Calculated properties

With HISS, we obtain for a Si vacancy with added H near the interface of SiO2 on 4H-SiC(11-20) (2.3 Å into the 4H-SiC from interface 1) (remark: one site in one model; the same calculation in HSE06 missed its lab check) a thermodynamic transition level ε(-1/-2) relative to the 4H-SiC valence band maximum of 2.86 eV and a thermodynamic transition level ε(-2/-3) relative to the 4H-SiC valence band maximum of 3.56 eV.
With DFT-r2SCAN, we obtain for a Si vacancy near the interface of Al2O3 on 4H-SiC(0001) (0.8 Å into the 4H-SiC from interface 1, the Si face, (0001), of 4H-SiC against Al2O3, at a site bonded to 3 C + 1 O) (remark: one site in one model; a metastable level in HSE06; the defect moves or rebonds away from this site; the same calculation in HSE06 missed its lab check) a thermodynamic transition level ε(+2/+1) relative to the 4H-SiC valence band maximum of 1.54 eV.